According to GW (G0W0 from PBE), GaAs (gallium monoarsenide) has a theoretical lowest direct band-gap energy E_dir of 1.354 eV. Measurements on GaAs (F-43m) find a band gap of 1.43 eV (bulk).
According to GGA-PBE, ZrPtSi₂ in Pmn2₁, No. 31 has a formation energy per atom of -0.7 eV per atom.